Calculated properties

When a gain peak (mostly the C-H stretch of CH3 bonded to N) in the infrared difference spectrum (after less before, reacting groups only, field normal to the surface, 20 cm-1 line width) of the step Zr-O-H* + Hf(NMe2)4 → Zr-O-Hf(NMe2)3* + HNMe2 (earlier: ZrCl4 binds at O-H and loses Cl as HCl, then H2O replaces the grafted group's Cl with OH, releasing HCl (three times)) on α-cristobalite SiO2(101) surface with 4.9 single silanol groups per nm² (1.6 nm² supercell) is calculated with r²SCAN+rVV10 (remark: not checked against measurements; the product may have lower forms), the infrared intensity gained (per cell, as that of one line of the same height) is 22 km/mol.
When a gain peak (mostly the antisymmetric B-H stretch of BH2 bonded to two Si) in the infrared difference spectrum (after less before, reacting groups only, field normal to the surface, 20 cm-1 line width) of the step BH3(g) → BH2* + H* (at neighbouring atoms of two dimers in one row (bare Si and bare Si)) on Si(001)-2×1 with adsorbed H on all spectator sites (2.4 nm² supercell) is calculated with r²SCAN+rVV10 (remark: not checked against measurements; the product may have lower forms), the infrared intensity gained (per cell, as that of one line of the same height) is 7.3 km/mol.